Simulation summary

## Cs$_{2}$TlCrF$_{6}$ (space group Fm$\bar{3}$m)
HSE06 hybrid DFT results
calculated smallest valence-to-conduction band separation at the same k-point: 5.73 eV
calculated band gap including spin-orbit coupling: 5.53 eV

## Sr3SnH2 (space group Cmcm)
r²SCAN+rVV10 results
calculated smallest valence-to-conduction band separation at the same k-point: 0.42 eV
calculated band gap including spin-orbit coupling: 0.39 eV

## C$_{14}$H$_{14}$BrNO (space group P$\bar{1}$)
r²SCAN+rVV10 results
calculated smallest valence-to-conduction band separation at the same k-point: 2.21 eV

## Y$_{2}$Ti$_{2}$O$_{5}$Te$_{2}$ (space group I4/mmm)
r²SCAN+rVV10 results
avg. Bader charge (Y): 2.00 e
avg. Bader charge (Ti): 2.28 e
avg. Bader charge (O): -1.27 e
avg. Bader charge (Te): -1.10 e

## damaraite (Pb$_{3}$O$_{2}$(OH)Cl)
r²SCAN+rVV10 results
second-order elastic constant C$_{44}$: 15.0 GPa
second-order elastic constant C$_{55}$: 13.1 GPa
second-order elastic constant C$_{66}$: 6.2 GPa

## Y$_{4}$PtTeSe$_{2}$ (space group P2/m)
r²SCAN+rVV10 results
mean imaginary dielectric constant ε₂ due to interband transitions at wavelengths of 800 to 2500 nm: 18

## CsKPbO$_{3}$ (space group Cmcm)
r2SCAN meta-GGA results
average QTAIM atomic volume of Cs: 37.4 Å^3
average QTAIM atomic volume of K: 19.1 Å^3
average QTAIM atomic volume of Pb: 16.7 Å^3
average QTAIM atomic volume of O: 18.1 Å^3

## LiPr(SO$_{4}$)$_{2}$ (space group P2$_{1}$/c)
r2SCAN meta-GGA results
hole effective mass m$_{h}$* at 2° from [001]: 6.2 m0
m$_{h}$* along b: 10 m0
valence-band hole effective mass at an angle of 2° to the reciprocal axis a*: 20 m0

## CuPdO$_{3}$ (space group Cmmm)
r²SCAN+U results
Cu 3d electron count per atom (filled states): 9.2
occupied Cu 3d band center relative to the valence band maximum: -4.21 eV
Pd 4d electron count per atom (filled states): 7.9
occupied Pd 4d band center relative to the valence band maximum: -4.44 eV
O 2p electron count per atom (filled states): 4.9
occupied O 2p band center relative to the valence band maximum: -4.11 eV

## Pd$_{6}$In$_{2}$As (space group P$\bar{6}$2m)
r2SCAN meta-GGA results
Pd–As nearest-neighbor distance: 2.48 Å
Pd–In nearest-neighbor distance: 2.68 Å

## AgGa$_{2}$Sn (space group C2/c)
r2SCAN meta-GGA results
N(E$_{F}$): 0.34 per eV per atom

## Hf6ZnIn5 (space group Cmmm)
r2SCAN meta-GGA results
average volume per atom: 21 Å^3/atom